DFT results

Task: estimate the DFT-r2SCAN result for the (100) surface plane of tetragonal barium palladium phosphide (BaPdP) [I4₁md, no. 109] (thickness t = 8.7 Å).
Answer: average distance from each atom to its closest neighbor 2.657 angstrom, extent of the slab's atomic coordinates along the surface normal 7.161 angstrom and separation of the closest pair of atoms 2.294 angstrom

Q: What does DFT-HSE06 give for the (010) surface plane of orthorhombic thallium indium iodide (Tl₄InI₅) [Immm, no. 71] (thickness t = 13.7 Å)?
A: The average distance from each atom to its closest neighbor is 3.364 angstrom, the extent of the slab's atomic coordinates along the surface normal is 10.55 angstrom and the separation of the closest pair of atoms is 3.286 angstrom.

Q: What does DFT-r2SCAN give for monoclinic Ti-Ir-Au compound TiIrAu(100) [C2/m, no. 12] (thickness t = 8.7 Å)?
A: The average distance from each atom to its closest neighbor is 2.648 angstrom, the extent of the slab's atomic coordinates along the surface normal is 7.374 angstrom and the separation of the closest pair of atoms is 2.564 angstrom.

Q: What does DFT-r2SCAN give for the (111) surface of Ti6In2O [Fm-3m] (14.3 Å film)?
A: The average distance from each atom to its closest neighbor is 2.304 angstrom, the extent of the slab's atomic coordinates along the surface normal is 12.67 angstrom and the separation of the closest pair of atoms is 2.081 angstrom.